First-principles data

Within HSE06-D3(BJ)//r²SCAN+rVV10, the etch step (*O)3SiF + MeOH(g) → (*O)2SiF(OCH3) + *OH (MeOH breaking the Si-O back bond) on (101) surface of α-cristobalite SiO2 with a single-silanol density of 4.9 nm⁻² (A_cell = 1.63 nm²) (remark: r2SCAN+rVV10 missed its lab check on barriers; a higher saddle may lie on the way) is found to have a barrier height ΔE‡ above the adsorbed pre-reaction complex of 1.62 eV, a barrier height relative to the separated reactants of 0.91 eV and an E_a,rev of 0.44 eV.
an extra Li atom in porous organosilicate glass (SiCOH) with two methyl groups to three Si (E_F − E_VBM = E_g/2) was studied in HSE06 on r²SCAN geometries (remark: not checked against measurements; the glass is a bond-switching model), where its thermodynamically stable charge state equals 1 e.
Within r²SCAN+rVV10//rev-vdW-DF2, SiH3F_ads → SiH3_ads + F_ads on silicon-terminated tetragonal WSi2(112) (remark: not checked against measurements) is found to have a reaction energy for separately adsorbed reactants and products of -1.39 eV.
An interstitial carbon atom in zinc-blende Si0.5Ge0.5 (an ordered alloy, charge +1, spin 1/2, about C2v symmetry, nucleus: Si with 4 Ge at 2.38 to 2.40 Å, 5.39 Å from the atom with the most spin, mean of 4 alike) was studied in HSE06 hybrid DFT (remark: sensitive to the k-mesh), where its spin density integrated over the atom's Voronoi cell equals 0.013 electrons, its l = 0 projected spin population in the atom's PAW sphere equals 0.001 electrons and its N_p↑ − N_p↓ in the atom's PAW sphere equals 0.005 electrons.
The reaction P-O + HCl → P-Cl + H-O of one molecule with one P-O bond in phosphosilicate glass with one P to eight Si (modelled as Si32P4O74) (at one 1.58 Å bond picked for a low product, with the attacked P bonded to 4 O, and the leaving O to 1 P and 1 Si at an angle of 143° to the bond) was studied in r²SCAN+rVV10 (remark: the glass is a bond-switching model; rough, as the saddle's unstable mode wasn't resolved), where its ZPE of the transition state minus that of the free gas and the empty glass equals 0.07 eV.
adsorbed H2 + adsorbed F → adsorbed HF + adsorbed H over Mo(111) was studied in harmonic transition-state theory on optB88-vdW//rev-vdW-DF2 (remark: the same calculation in rev-vdW-DF2 missed its lab check on barriers; only an estimate, as no saddle converged), where its 200 °C forward rate constant per site at unit coverages, log10(k/s⁻¹) equals 5.2, its 300 °C forward rate constant per site at unit coverages, log10(k/s⁻¹) equals 6.6, its 400 °C forward rate constant per site at unit coverages, log10(k/s⁻¹) equals 7.6 and its log10 of the reverse rate constant in s⁻¹ at 300 °C, per site at unit coverages equals 12.8.
The reaction Si-CH3 + H2 → Si-H + CH4 of one molecule with one Si-CH3 bond in hydrogenated amorphous silicon carbonitride (a-SiCN:H, 39 at.% H, Si36N22C28H54 cell) (scissile bond of 1.87 Å chosen to give a low-energy transition structure, attacked Si center bearing 2 N and 2 C, departing C bearing 3 H and 1 Si, angled 109°, 110° and 114° from that bond) was studied in r²SCAN+rVV10 (remark: the glass is a bond-switching model), where its ZPE(pre-reaction complex) − ZPE(free molecule) − ZPE(empty glass) equals 0.05 eV and its ΔE_ZPE for the reaction of the free gas with the empty glass, with the by-product removed to the gas phase equals 0.17 eV.
sphalerite-structure Al0.83Sc0.17N:La (16.7 at.% of cations) (unstressed, disorder represented by a single Al32Sc8La8N48 quasirandom cell) was studied in DFT (PBEsol) (remark: not checked against measurements), where its a-axis lattice constant equals 4.635 angstrom.